First-principles data

Calculations on an O atom (neighbours Ga at 1.81 Å (which has 4 O), In at 2.07 Å (5 O), In at 2.11 Å (5 O); 3.23 Å from the defect) at an O vacancy (charge +1; the missing O was bonded to 2 In and 1 Ga; nearest metals In at 1.9 Å, In at 2.0 Å, Ga at 2.6 Å, Ga at 2.7 Å and In at 3.5 Å) in amorphous InGaZnO4 with r²SCAN (remark: a learned potential made the glass) yield a net s spin on the atom (in its PAW sphere) of 0.004 electrons and a net p spin on the atom (in its PAW sphere) of 0.054 electrons.

With ωB97M-V//r2SCAN+rVV10, we obtain for the reaction O-H* + HfCpCl3 → O-HfCl3* + CpH (HfCpCl3 = trichloro(cyclopentadienyl)hafnium) at a full inhibitor layer of bis(dimethylamino)dimethylsilane (bound by SiMe2(NMe2)2 + H* → SiC4H12N* + C2H7N; 1.7 per nm²), less one molecule per cell, on amorphous HfO2 with 6.7×10¹⁴ OH/cm² (A = 1.19 nm² per cell) (remark: not checked against measurements; one patch of a glass that a learned potential made; other bonds change too) a reaction energy (from the separated reactants to the separated products) of -0.66 eV.

With r2SCAN+rVV10, we obtain for W(NtBu)2(NMe2)2 adsorbed on α-cristobalite SiO2(101) with 2.4 OSiMe3 and 2.4 OH per nm² (0.61 intact molecules per nm²) (remark: one of several forms of this termination) a deformation energy of the surface of 0.16 eV, a deformation energy of the adsorbate of 0.06 eV, an interaction energy of the deformed adsorbate and surface of -1.04 eV and a nonlocal dispersion term of the adsorption energy of -0.79 eV.

With GGA-PBEsol, we obtain for a cluster of 2 Ta atoms on TiN(111) where the next N layer is replaced in full by NH (lowest-energy isomer located, incl. any surface reaction) (remark: the same calculation in r2SCAN+rVV10 missed its lab check; it reacts with the surface, and a lower structure may well be missing; an idealized termination) a binding energy per atom against isolated adatoms (positive if bound) of -0.29 eV, an energy per atom relative to the bulk metal of 0.41 eV and a binding energy per atom against free atoms (positive if bound) of 8.52 eV.